| formula | symmetry | system | functional | remark | result |
|---|---|---|---|---|---|
| MoSTe | P3̄m1 | 2D sheet, 1 layer | optB88-vdW | doubtful | electron affinity 3.4 eV |
| Si2CGe | P3m1 | (11-20) surface, 6.8 Å film | DFT (PBEsol) | - | ionization potential (IP) 4.5 eV |
| MoPt2-type VPt₂(010) slab | Immm | 5.7 Å film | DFT (PBE) | - | work function Φ 4.7 eV |
| 1T-stannic selenide | - | 2D sheet, 3 layers | HSE06@PBE | - | ionization potential (IP) 6.3 eV |
| manganese cobalt boride MnCo₃B₄ | Pm | - | SevenNet-0 (machine-learned potential) | - | polycrystalline transverse sound velocity 3.544 km/s; θD from the mean sound velocity 597.5 K |
| B₂NAs | C2/m | - | DFT (PBE) | - | enthalpy of formation -0.1 eV atom⁻¹ |
| hafnium titanium nitride HfTi₄N₅ | C2/m | neutral nitrogen vacancy defect (Vac_{N}) (next to 6 Ti), 30-atom cell | DFT (PBE) | - | density of states N(E) averaged over approximately EF ± 0.4 eV 0.440 states/eV per atom |
| 3R-NbS2 | R3m | sheet, 2 layers | PBE+D3(BJ) | - | cleavage energy Ecl 0.6 J m-2 |
| GaSe (gallium monoselenide) | - | 2D sheet | HSE06@PBE | - | ionization potential (IP) 6.1 eV |
| intermetallic HgIn | - | thin film exposing the (112̄0) face, about 7 Å thick | DFT (PBE) | - | density of states N(E) averaged over approximately EF ± 0.2 eV 0.440 states/eV per atom |
| intermetallic TiW₂ | P3̄m1 | - | DFT-LDA | - | density of states N(E) averaged over approximately EF ± 0.2 eV 1.041 states/eV per atom; average vF 3.811 10⁵ m/s |
| H₁₆As₃PF₄ | Cm | - | DFT-LDA | doubtful | hole effective mass mh* harmonically averaged over directions 4.118 m₀ |